Simulation summary

With HISS+SOC, we obtain for ScPtGa in P6_3/mmc, no. 194 a D(E) averaged from about 0.2 eV below to about 0.2 eV above E_F of 0.262 states/eV per atom.
Calculations on Ba5SSe4 in Immm, no. 71 (uniaxial [010] strain of +2.4%, laterally clamped) with PBEsol yield a frequency of the lowest Γ-point optical mode (negative values denote imaginary frequencies) of 47.62 1/cm, an average high-frequency dielectric constant of 5.327 and a long-wavelength refractive index n_∞ averaged over polarisation directions of 2.308.
Calculations on RuPt3Cu2Al6 in I4mm with PBEsol yield a bulk modulus B_0 of 173 GPa.
Calculations on AgAu3Br3I in Cm, no. 8 with mBEEF (remark: doubtful) yield an effective mass of electrons of 0.81 m₀.
With PBEsol, we obtain for Pb2Ge2STe3 in R3m, no. 160 a volume of 27.7 A^3/atom.
Calculations on RbNaCdF6 in P312, no. 149 (applied [11-20]–[0001] shear of +1.5%) with SCAN+rVV10 yield a D(E) averaged from about 0.2 eV below to about 0.2 eV above E_F of 1.208 states/eV per atom, an energy relative to the unstrained structure of 0.160 meV per atom and a shear stress of 0.192 GPa.
Calculations on ZnIn2GeO6 in P-3m1 with rVV10 yield an isotropic shear modulus μ (Hill approximation) of 12.32 GPa, a VRH Young's modulus of 35.26 GPa, an elastic stiffness constant C11 of 148.0 GPa, an elastic stiffness constant C12 of 105.5 GPa, an elastic stiffness constant C13 of 59.92 GPa and an elastic stiffness constant C33 of 82.77 GPa.
Calculations on Ag2CdTiS2Te2 in Fmm2, no. 42 with HISS yield a volume of 27.5 A^3/atom.
Calculations on MoPd3 in P6_3/mmc, no. 194 with HSE06 yield a bulk modulus B_0 of 229 GPa.
Calculations on TiMoAu in P4/nmm, no. 129 with SCAN yield a D(E) averaged from about 0.2 eV below to about 0.2 eV above E_F of 0.494 states/eV per atom.
Calculations on In4P3As in Pmm2, no. 25 with PET-OMat-S (machine-learned potential) (remark: without LO-TO splitting) yield a highest phonon wavenumber at q = 0 (without LO–TO splitting) of 313 1/cm.
Calculations on Hf3S2SeTe3 in R3 (-2% biaxial strain in the (0001) plane) with mBEEF yield a D(E) averaged from about 0.2 eV below to about 0.2 eV above E_F of 0.185 states/eV per atom.
With vdW-DF, we obtain for PtCu in P4mm, no. 99 a calculated energy gap of 0.00 eV.
Calculations on CaAu2SiSTe3 in Cm, no. 8 with PET-OMat-S (machine-learned potential) yield a formation enthalpy of -0.47 eV/atom.
With r²SCAN, we obtain for TaNbRh4Al6 in I4/mmm a frequency of the lowest Γ-point optical mode (negative values denote imaginary frequencies) of 110.2 1/cm.
With PBEsol, we obtain for TiSe2 in Pbcn a D(E) averaged from about 0.4 eV below to about 0.4 eV above E_F of 0.417 states/eV per atom.